Computed values

α-quartz silica in P3_221, no. 154, substitutional magnesium on the silicon site next to an oxygen-site vacancy, charge +1, spin 1/2, about C1 symmetry, nucleus: O with 1 Si at 1.57 Å and 1 Mg at 1.80 Å, 3.14 Å from the atom with the most spin by DD-PBE0 on HSE06 geometries (remark: HSE06, which gave the structure, may spread the hole too far) -> ¹⁷O isotropic hyperfine coupling constant -0.66 MHz, ¹⁷O dipolar hyperfine coupling T (A∥ = a_iso + 2T) -1.82 MHz, oxygen-17 quadrupole coupling constant (QCC) -3.05 MHz, atomic spin population (Voronoi partitioning) 0.009 electrons
Bi9I2 in P2_1/m, no. 11, r2SCAN-optimized geometry with lattice parameters b < a < c by r²SCAN with spin–orbit coupling + Boltzmann transport with a constant mean free path (remark: the same calculation in r2SCAN missed its lab check; without dispersion, so weakly bound layers or chains may lie too far apart; the mean Hall coefficient's sign depends on the scattering that is assumed; so anisotropic that a polycrystal's value can lie far from the mean) -> single-band carrier concentration at 295 K from the absolute value of the mean RH 0.212 ×10²² cm⁻³, Hall-effect mobility at 295 K per nm of carrier mean free path 4.66 cm² V⁻¹ s⁻¹
gallium nitride (GaN), substitutional arsenic on the nitrogen site next to a gallium-site vacancy, charge -2, spin 1/2, about Cs symmetry, nucleus: Ga with 4 N at 1.87 to 2.00 Å, 3.93 Å from the atom with the most spin, mean of 2 alike by DD-PBE0 on HSE06 geometries -> e²qQ/h for ⁶⁹Ga -25.6 MHz, atomic spin population (Voronoi partitioning) 0.002 electrons
hexagonal lanthanum oxide in P-3m1, no. 164, substitutional aluminum on the lanthanum site, net spin moment: 1 μB for charge +1, 0 μB for charge 0 by HSE06 + one-dimensional multiphonon theory (remark: the host also self-traps holes; from an extrapolated curve; such values missed their lab check badly, and real capture can be far faster) -> hole trapping cross-section at room temperature, direct multiphonon mechanism, trap charge 0 before capture 2.9e-15 cm², hole trapping cross-section at 150 K, direct multiphonon mechanism, trap charge 0 before capture 3.6e-15 cm², hole trapping cross-section at 450 K, direct multiphonon mechanism, trap charge 0 before capture 2.5e-15 cm², hole capture coefficient Cp at room temperature by direct multiphonon capture, initial charge state 0 2.3e-08 cm³/s, activation energy of the hole capture cross section near 300 K for charge state 0 -0.01 eV
the gas-phase dissociative electron attachment e⁻ + SnMe3(vinyl) → SnMe2(vinyl) + CH3⁻ by B2GP-PLYP-D3(BJ)//ωB97X-D3(BJ) (remark: not checked against measurements) -> 0 K thermochemical threshold energy 2.95 eV
gaseous TiCpH, name: (cyclopentadienyl)hydridotitanium by r²SCAN-D4//ωB97X-D3(BJ) (remark: not checked against measurements) -> vertical IE 6.59 eV, IE_ad 6.54 eV, EA (vertical) 0.44 eV
overall reaction MoCl4(g) + 4 SiH3N(CH3)2(g) = MoSi2(s) + 4 HN(CH3)2(g) + 2 SiCl2(g) + 4 H2(g) by CCSD(T) with measured sublimation enthalpies and rev-vdW-DF2's formation energy of the solid -> enthalpy of reaction at 298 K -1.26 eV
diamond cubic Si in Fd-3m, As on Si's site next to Se on Si's site, charge +1, atom: Si with 3 Si at 2.33 to 2.35 Å and 1 Se at 2.39 Å, 2.4 Å from the defect by HSE06 ΔSCF on r²SCAN geometries (remark: such values missed their lab check; one k-point can split like atoms by about 0.3 eV; the frozen core may make Si's shifts 10 to 20% too large) -> Si 2p core-electron binding energy shift (ΔCEBE) relative to the pristine lattice 1.09 eV
F_ad on Ir(211) by detailed balance with unit sticking on optB88-vdW//rev-vdW-DF2 (remark: the same calculation in rev-vdW-DF2 missed its lab check on binding energies) -> desorption rate constant at 200 °C, log10(k/s⁻¹) -29.9, desorption rate constant at 300 °C, log10(k/s⁻¹) -22.2, desorption rate constant at 400 °C, log10(k/s⁻¹) -16.8
Ce-doped Pca21 HfO2, 12.5% of cation sites, with (100)-layered dopants occupying adjacent cation planes in sequence, mechanically free Hf28Ce4O64 cell, single-domain switching by way of Pbcm, oxygen traversing the cation layers by DFT-LDA (remark: the same calculation in r2SCAN+rVV10 missed its lab check; real films switch at far lower fields) -> intrinsic Ec from the steepest slope of the path (forward) 16.3 MV/cm, homogeneous-switching coercive field from the path's steepest slope, backward 16.3 MV/cm
gas-phase ligand exchange Al(CH3CH(CH3)O)(CH3)2 + AlH3 → AlH(CH3)2 + AlH2(CH3CH(CH3)O) by ωB97X-D3(BJ) -> first reactant's reacting Al–O bond length 1.70 Å, Mayer bond order of the first reactant's reacting aluminum–oxygen bond 1.14, q_Hirshfeld(Al) in the first reactant 0.61 e, length of the reacting Al–H bond in the second reactant 1.59 Å, Mayer's bond order for the reacting aluminum-hydrogen bond in the second-listed reactant 0.95, Hirshfeld charge on Al in the second reactant 0.49 e
clean C54 TiSi2(001) surface, surface Ti atom (bonded to 8 Si, and to O of the adsorbate; level with the adsorbate-free surface's top heavy atom) beside intact adsorbed H2O, coverage = 0.64/nm2 by PBEsol ΔSCF on r²SCAN+rVV10 geometries (remark: its lab check passed, but had no case like this; the thin slab distorts; the surface is metastable, as it has a lower form; its calibration, in a metal, may not carry over) -> Ti 2p3/2 XPS peak position on a Fermi-referenced binding-energy scale calibrated with one measured line 453.97 eV
H⁺ dissociation from aqueous [Hf(OH)5(H2O)]⁻ to form [Hf(OH)6]²⁻ by PBE0-D3(BJ)/SMD//B3LYP-D4 with no outer waters and a literature proton hydration energy (remark: the same calculation in ωB97M-V/SMD missed its lab check; the method's mean absolute error on like measurements is 4.1 log units) -> pKa (25 °C) 15.5
reaction MoOCl3(g) + 8/3 SiH(CH3)3(g) → Mo(s) + 7/3 SiCl(CH3)3(g) + 1/3 SiCl2(g) + CO(g) + 17/6 H2(g) by r²SCAN+rVV10//rev-vdW-DF2 (remark: this method missed its lab check, putting depositions too far uphill) -> reaction energy (electronic) 0.82 eV, free energy of reaction, ΔGr, at 200 °C and a partial pressure of 1 bar for each gas -0.98 eV, free energy of reaction, ΔGr, at 300 °C and a partial pressure of 1 bar for each gas -1.28 eV, free energy of reaction, ΔGr, at 400 °C and a partial pressure of 1 bar for each gas -1.58 eV
gas-phase silylation MoHCp(CO)3 + SiH4 → Mo(SiH3)Cp(CO)3 + H2 by ωB97X-D3(BJ) -> ΔS‡ (298 K, 1 bar, singlet path, vs. separated reactants) -130.1 J/(mol K), ΔZPE‡ (singlet, relative to separated reactants) -3.1 kJ mol⁻¹
O-vacancy defect in a-In-Ga-Zn-O of metal composition In:Ga:Zn = 5:1:3 (atomic), average over sites, Fermi energy at the conduction band bottom, with respect to ½O2 by HISS (remark: a learned potential made the glass; not checked against measurements) -> formation energy at charge +2 3.63 eV